r2SCAN+D3(BJ) gives an isolated sheet of Mo2S3Se (Pm, #6) (1 layer) an average nearest-neighbor distance of 2.420 Å, a thickness between the outermost atoms of 3.261 Å, a lattice parameter a of 3.204 Å and a lattice parameter b of 5.545 Å.
DFT (PBEsol) predicts that the (0001) VGaSb surface (P3112, #151) (4.6 Å film) has an average nearest-neighbor distance of 2.514 Å, a height difference between the highest and lowest nuclei in the film of 3.238 Å and a smallest interatomic separation of 2.300 Å.